DFT results

compound  case  theory  remark  static sublimation energy (no vibrations) [kJ/mol]  sublimation enthalpy at 298 K (estimated as the static energy minus 2RT) [kJ/mol]  energy to separate the crystal into unrelaxed molecules [kJ/mol]  energy change of a free molecule on relaxing from its shape in the crystal [kJ/mol]
solid Al(C7H19Si2)2(C5H11Si) (C7H19Si2 has SMILES C[Si](C)(C)[CH-][Si](C)(C)C, C5H11Si has SMILES [CH-]=C[Si](C)(C)C)  P-1 phase, molecular solid, 2 formula units in each primitive cell  rev-vdW-DF2  this method missed its lab check on differences between like compounds; this functional's sublimation energies depend on the pseudopotentials  137.3  132.4  144.4  -7.1